Computed values

When Co_Si in 4H-SiC (4H polytype, charge -1, spin 2, on the hexagonal site of Si, about Cs symmetry, nucleus: Si with 4 C at 1.84 to 1.90 Å, 3.08 Å from the atom with the most spin) is calculated with PBEsol on HSE06 geometries (remark: the ground state is unsure; not a gapped ground state in this method; the isotropic part lacks core polarization), the ²⁹Si isotropic hyperfine coupling constant is -3.39 MHz and the b(²⁹Si) (A∥ = a + 2b) is -0.79 MHz.

We ran r²SCAN on Ga_Al in AlN (in the q = 0 charge state) (remark: such values missed their lab check) and found that its initial-state N 1s core-level shift (CLS) in binding energy vs. pristine bulk, mean over 3 atoms 1.9 Å from the defect centre is 0.18 eV, its initial-state N 1s core-level binding energy shift relative to the pristine crystal for an atom 2.0 Å from the defect center is 0.20 eV and its initial-state N 1s core-level binding energy shift relative to the pristine crystal for an atom 3.1 Å from the defect center is 0.02 eV.

We ran PBEsol on r2SCAN geometries on Te_Re at the (0001) I2 stacking fault in Re [No. 194] (remark: not checked against measurements; the reference site may not be converged) and found that its ΔE_seg (site adjacent to the fault plane, nearest position, negative = segregation favored) is 0.060 eV and its E_seg at the most stable site near the fault, negative for binding is -0.102 eV.

When the aqueous conversion of [Ru(C6H4O2)(H2O)4]⁺ (octahedral, doublet, ligand bound by 2 phenolic O) to [Ru(C6H5O2)(OH)(H2O)4]⁺ (octahedral, doublet, ligand bound by 1 phenolic O, protonated at phenolic O) (balanced by liquid water; ligand, in any protonation state: catecholate) is calculated with ωB97M-V/SMD//B3LYP-D4 with no outer waters (remark: not checked against measurements), the standard-state Gibbs free energy change (25 °C) is 25.9 kJ/mol.